- Ta2WMo2S10 [No. 8], two-dimensional structure, 1-layer-thick film: r²SCAN+D3(BJ) mean distance to the nearest neighbour 2.416 Å, height between the outermost atoms 3.115 Å, lattice constant a 3.250 Å, lattice constant b 28.15 Å
- (001)-oriented Pt4Sn surface [No. 74], t_film = 14.7 Å: DFT (r2SCAN) mean distance to the nearest neighbour 2.721 Å, distance between the film's outermost nuclei 13.09 Å, shortest distance between two atoms 2.674 Å
- (010)-oriented SrI2-type europium(II) iodide surface, t_film = 14.8 Å: DFT (PBEsol) mean distance to the nearest neighbour 3.185 Å, distance between the film's outermost nuclei 13.42 Å, shortest distance between two atoms 3.121 Å
- Zr4RuRh [P4/mmm], (110) surface, 9.3 Å film: DFT (r2SCAN) mean distance to the nearest neighbour 2.700 Å, distance between the film's outermost nuclei 6.899 Å, shortest distance between two atoms 2.677 Å
- (110)-oriented TaW2Mo8 surface [No. 12], t_film = 8.3 Å: DFT (r2SCAN) mean distance to the nearest neighbour 2.580 Å, distance between the film's outermost nuclei 7.407 Å, shortest distance between two atoms 2.448 Å
- La2GeI2 [P-3m1], sheet, 1 layer: r²SCAN+D3(BJ) mean distance to the nearest neighbour 3.174 Å, height between the outermost atoms 7.487 Å, lattice constant a 4.479 Å
- La3CoAl3Si2 [P-62m], (10-10) surface, 12.2 Å film: DFT (r2SCAN) mean distance to the nearest neighbour 2.717 Å, distance between the film's outermost nuclei 11.11 Å, shortest distance between two atoms 2.600 Å
- (100)-oriented Mg2SnSiP4 surface [No. 82], t_film = 11.6 Å: hybrid DFT (HSE06) mean distance to the nearest neighbour 2.351 Å, distance between the film's outermost nuclei 11.39 Å, shortest distance between two atoms 2.235 Å
- (10-10)-oriented Sc4RhPd2Ga surface [No. 166], t_film = 5.3 Å: DFT (r2SCAN) mean distance to the nearest neighbour 2.653 Å, distance between the film's outermost nuclei 4.207 Å, shortest distance between two atoms 2.529 Å
- ScAu2Zn2Ga [P-3m1], (11-20) surface, 8.9 Å film: DFT (r2SCAN) mean distance to the nearest neighbour 2.700 Å, distance between the film's outermost nuclei 6.936 Å, shortest distance between two atoms 2.570 Å
- WSi, (101) film, about 11 Å thick, with Ge for the outermost Si: DFT (PBEsol) mean distance to the nearest neighbour 2.564 Å, height between the outermost atoms 10.37 Å, distance from a replaced site to the nearest atom of the rest of the film 2.623 Å
- (110)-oriented Ru2NiAl3 surface [No. 123], t_film = 8.4 Å: DFT (r2SCAN) mean distance to the nearest neighbour 2.503 Å, distance between the film's outermost nuclei 6.355 Å, shortest distance between two atoms 2.414 Å
- MnCoS2 [No. 115], two-dimensional structure, 1-layer-thick film: r²SCAN+D3(BJ) mean distance to the nearest neighbour 2.164 Å, height between the outermost atoms 2.463 Å, lattice constant a 3.558 Å
- (010)-oriented CsRbPdS2 surface [No. 44], t_film = 11.0 Å: hybrid DFT (HSE06) mean distance to the nearest neighbour 2.749 Å, distance between the film's outermost nuclei 10.19 Å, shortest distance between two atoms 2.387 Å
- (010)-oriented Y3Ir surface [No. 62], t_film = 13.8 Å: DFT (r2SCAN) mean distance to the nearest neighbour 2.801 Å, distance between the film's outermost nuclei 12.42 Å, shortest distance between two atoms 2.737 Å
- Sc2SiTe [R-3m], (10-10) surface, 3.4 Å film: DFT (r2SCAN) mean distance to the nearest neighbour 2.660 Å, distance between the film's outermost nuclei 5.387 Å, shortest distance between two atoms 2.489 Å